{"formula": "SnS-type GeS monolayer", "case": "in a form with the polar displacement turned along the zigzag axis, on the polar form's lattice", "xc": "PBEsol", "remark": "not checked against measurements", "energy difference ΔE relative to the polar phase [meV per 4-atom cell]": 92.48}
{"formula": "SnS-type SnSe monolayer", "case": "at +2% strain along the armchair axis with the other axis held, in a form with the cell's two metals shifted opposite ways, on the polar form's lattice", "xc": "r2SCAN+rVV10", "remark": "not checked against measurements", "energy difference ΔE relative to the polar phase [meV per 4-atom cell]": 80.85}
{"formula": "an SnS-type monolayer of GeSe", "case": "at +2% biaxial strain, in a form with no polar shift, on the polar form's lattice", "xc": "PBEsol", "remark": "not checked against measurements", "energy difference ΔE relative to the polar phase [meV per 4-atom cell]": 62.51}
{"formula": "an SnS-type monolayer of SnTe", "case": "in a form with no polar shift, on its own relaxed lattice", "xc": "r2SCAN", "remark": "not checked against measurements", "energy difference ΔE relative to the polar phase [meV per 4-atom cell]": 17.80}
{"formula": "SnS-type phase of monolayer SnS", "case": "at -2% strain along the zigzag axis with the other axis held, in a form with no polar shift, on the polar form's lattice", "xc": "HSE06 on r2SCAN+rVV10 geometries", "remark": "not checked against measurements", "energy difference ΔE relative to the polar phase [meV per 4-atom cell]": 115.85}